Simulation summary

Formula & System & Method & Remark & Result \\
\hline
Sn at the Ir(111)/β-Si$_3$N$_4$(0001) coincidence interface & substitution at the most open Ir site, coverage one solute per 1.60 nm², 25 and 3 surface cells matched, relative rotation 30°, Si$_3$N$_4$ strained 3.2% and 3.2% & r2SCAN meta-GGA & not checked against measurements; an idealized interface, with no sites tried inside the Si3N4 & segregation energy from a substitutional site in bulk Ir (negative if bound) -1.39 eV \\
W at the coherent interface of Ir(111) with Ru(0001) & substituting for Ir 3.3 Å from the interface plane, one solute atom per 0.77 nm², matched at 1:1 surface cells, rotated by 0°, Ru strained by 0.5% and 0.5% & r2SCAN meta-GGA & not checked against measurements; an idealized interface, with no sites tried inside the Ru & segregation energy from a substitutional site in bulk Ir (negative if bound) 0.18 eV \\
Ru at the Σ7 symmetric tilt GB with (321) boundary plane and [$\bar{1}$11] rotation axis in fcc Ir & most open Ir substitutional site, solute coverage 1/0.83 nm⁻² & r2SCAN meta-GGA & this method missed its lab check & segregation energy from a substitutional site in bulk Ir (negative if bound) 0.10 eV \\
manganese at the coincidence-lattice interface of iridium (111) with the tantalum-terminated (0001) face of WC-type TaN & 1.02 nm² of interface per solute atom, surface cell ratio 16:13, relative rotation 13.9°, residual TaN strain 2.7% / 2.7% & RPBE & not checked against measurements; an idealized interface, with no sites tried inside the TaN & segregation energy from a substitutional site in bulk Ir (negative if bound) (most stable site) 0.00 eV \\